Simulation summary

Q: What does r²SCAN give for the (10-10) surface of La6ZnBi2 (P-62m) (7.5 Å film)?
A: The mean distance to the nearest neighbour is 3.169 Å, the distance between the film's outermost nuclei is 6.024 Å and the shortest distance between two atoms is 3.043 Å.

Q: What does GGA-PBEsol give for the (100) surface plane of BiCuBaAs (P4/nmm) (4.4-Å-thick slab)?
A: The mean distance to the nearest neighbour is 2.700 Å, the distance between the film's outermost nuclei is 2.601 Å and the shortest distance between two atoms is 2.362 Å.

Q: What does r²SCAN give for the (100) surface of Nb2Au (P4/nmm) (5.0 Å film)?
A: The mean distance to the nearest neighbour is 2.688 Å, the distance between the film's outermost nuclei is 3.601 Å and the shortest distance between two atoms is 2.506 Å.

Task: estimate the HSE result for the (110) surface plane of CsPSSe₂ (Immm) (17.0-Å-thick slab).
Answer: mean distance to the nearest neighbour 2.461 Å, distance between the film's outermost nuclei 14.59 Å and shortest distance between two atoms 2.125 Å

Task: estimate the r²SCAN result for the (101) surface plane of Al₃Ni₂Ru (P4/mmm) (8.4-Å-thick slab).
Answer: mean distance to the nearest neighbour 2.436 Å, distance between the film's outermost nuclei 7.140 Å and shortest distance between two atoms 2.370 Å

Task: estimate the GGA-PBEsol result for a (001) film of PbLiCsSe₂ (≈10-Å-thick layer with the outermost Cs substituted by Rb, indices in the ordered crystal's lattice basis).
Answer: mean distance to the nearest neighbour 2.775 Å, height between the outermost atoms 6.168 Å and distance from a replaced site to the nearest atom of the rest of the film 3.387 Å

Task: estimate the r²SCAN result for the (110) surface plane of PbAg₂Br₄ (C2/m) (8.5-Å-thick slab).
Answer: mean distance to the nearest neighbour 2.649 Å, distance between the film's outermost nuclei 6.853 Å and shortest distance between two atoms 2.566 Å

Task: estimate the r²SCAN result for the (001) surface plane of Ni₅Pd₂Co (Immm) (7.5-Å-thick slab).
Answer: mean distance to the nearest neighbour 2.454 Å, distance between the film's outermost nuclei 6.867 Å and shortest distance between two atoms 2.428 Å